DFT results

LaPoI (space group P21/c)
functional: an optimally tuned hybrid (PBE-based, with a spin-orbit correction)
calculated difference between the minimum direct gap and the fundamental gap with the optimally tuned hybrid functional: 0.10 eV